{"compound": "RuSi₂", "space_group": "Fm3̄m, no. 225", "method": "DFT (LDA)", "average volume per atom [A^3/atom]": 15}
{"compound": "Ca2FeNiO6", "space_group": "P4/mmm", "method": "BLYP", "average DOS within approximately ±0.2 eV of the Fermi level [states/eV per atom]": 0.454, "spin polarization near the Fermi level [%]": -36.01, "largest local spin magnetic moment μ_spin [Bohr magnetons]": 2.594}